| Formula | Symmetry | System | Functional | Remark | Result |
|---|---|---|---|---|---|
| Ni5AgIn9 | P31m, trigonal | - | HSE06 | - | volume 18.3 Å³/atom |
| ScMn3Pd12 | P4/mmm | - | PBEsol+DMFT | doubtful: differences from other cells or methods may come from unequal k-meshes, smearings or other settings | largest lasting moment of a d shell in the paramagnet 4.072 μB; largest instantaneous moment of a d shell 4.158 μB |
| CH3N3O2S | P-1 | +3% uniaxial strain along [001] | HSE06+D3 | - | theoretical band gap 5.83 eV |
| Pt4NiCd | P4/mmm, tetragonal | - | LDA | - | density of states within about 0.2 eV of the Fermi level 1.015 states/eV per atom; shear modulus (Hill average) 79.44 GPa; Young's modulus (Hill average) 215.6 GPa; elastic constant C11 380.2 GPa; elastic constant C12 164.2 GPa; elastic constant C13 213.9 GPa |